DFT results

crystal, space group, case, theory, density of states at the Fermi level (per atom of the conductor) [states/(eV atom)]
TiSi2, Fddd, "free-standing 0.62 nm thick (010) film, with a the shortest axis and c the longest, 9 atomic layers, both faces Si-terminated and cut 0.72 Å above the next Ti layer, with 4.9 F atoms/nm² adsorbed in an ordered layer on the top face", r2SCAN meta-GGA, 0.286